compound, space group, case, theory, remark, result
beta-indium monoselenide, "P6₃/mmc, No. 194", under +3.38% shear between [112̄0] and [11̄00], HSE06+D3, -, mean nearest-neighbour distance 2.632 angstrom; minimum first-shell distance around In 2.632 angstrom; longest In bond length in the first coordination shell 2.790 angstrom
Ti2AlN, P63/mmc, "+1.5% biaxial strain in the (11-20) plane, other dimensions held", DFT-r2SCAN, -, mean nearest-neighbour distance 2.283 angstrom; minimum first-shell distance around Al 2.864 angstrom; longest Al bond length in the first coordination shell 3.015 angstrom
SnCdSi₂O₆, "R3̄, No. 148", in the unit cell of MgSnSi₂O₆, r2SCAN+rVV10, -, mean nearest-neighbour distance 1.844 angstrom; mean bond length between the Cd site and its 3 nearest neighbours 2.091 angstrom
ruthenium molybdenum nitride (Ru₃MoN₂), "P3m1, No. 156", in the unit cell of Ta₃MoN₂, DFT-r2SCAN, "doubtful: a control may not isolate what it is meant to, or may not be quite as described", mean nearest-neighbour distance 2.059 angstrom; mean bond length between the Ru site and its 3 nearest neighbours 2.102 angstrom
Cr4BC, I422, "+1.6% biaxial strain in the (001) plane, other dimensions held", DFT-r2SCAN, -, mean nearest-neighbour distance 2.163 angstrom; minimum first-shell distance around Cr 2.179 angstrom; longest Cr bond length in the first coordination shell 2.740 angstrom
Pb2Ta2O7, Fd-3m, on the lattice of Ca2Ta2O7, DFT-r2SCAN, -, mean nearest-neighbour distance 2.047 angstrom; mean bond length between the Pb site and its 2 nearest neighbours 2.263 angstrom
PtZn, Pmmn, on the lattice of PtAg, DFT-PBEsol, -, mean nearest-neighbour distance 2.636 angstrom; mean bond length between the Zn site and its 12 nearest neighbours 2.819 angstrom
hexagonal GaInO₃, "P6₃/mmc, No. 194", under +2.25% shear between [11̄00] and [0001], DFT-HSE06, -, mean nearest-neighbour distance 1.987 angstrom; minimum first-shell distance around O 1.917 angstrom; longest O bond length in the first coordination shell 2.201 angstrom
Mg2Cu, Fm-3m, on the lattice of Mg2Ni, DFT-r2SCAN, -, mean nearest-neighbour distance 2.635 angstrom; mean bond length between the Cu site and its 8 nearest neighbours 2.635 angstrom
WSnO4, Pnna, +1.2% shear strain between [010] and [001], DFT-HSE06, -, mean nearest-neighbour distance 1.889 angstrom; minimum first-shell distance around W 1.793 angstrom; longest W bond length in the first coordination shell 2.147 angstrom
Ru-Ni compound RuNi₅, "Amm2, No. 38", "(010) plane strained biaxially by +3.6%, remaining dimensions unchanged", DFT-PBEsol, -, mean nearest-neighbour distance 2.501 angstrom; minimum first-shell distance around Ni 2.501 angstrom; longest Ni bond length in the first coordination shell 2.626 angstrom
C₆H₂Ga₂Cl₂O₄, "P1̄, No. 2", "+1.6% [100] uniaxial strain, lateral dimensions fixed", HSE06+D3, -, mean nearest-neighbour distance 1.438 angstrom; minimum first-shell distance around Cl 2.123 angstrom; longest Cl bond length in the first coordination shell 2.123 angstrom
Ca-Y-Zn-Ga compound CaYZn₂Ga₂, "P3̄m1, No. 164", "(0001) plane strained biaxially by +2%, remaining dimensions unchanged", DFT-r2SCAN, -, mean nearest-neighbour distance 2.791 angstrom; minimum first-shell distance around Y 3.066 angstrom; longest Y bond length in the first coordination shell 3.069 angstrom
Fe3Cd2B2, Cmmm, on the lattice of Fe3Al2B2, DFT-PBEsol, -, mean nearest-neighbour distance 2.047 angstrom; mean bond length between the Cd site and its 14 nearest neighbours 2.641 angstrom
Pd3Si, Pm-3m, on the lattice of Ni3Si, DFT-r2SCAN, -, mean nearest-neighbour distance 2.450 angstrom; mean bond length between the Pd site and its 12 nearest neighbours 2.450 angstrom
delafossite CoPdO₂, "R3̄m, No. 166", under +1.5% shear between [11̄00] and [0001], DFT-r2SCAN, -, mean nearest-neighbour distance 1.919 angstrom; minimum first-shell distance around Co 1.891 angstrom; longest Co bond length in the first coordination shell 1.895 angstrom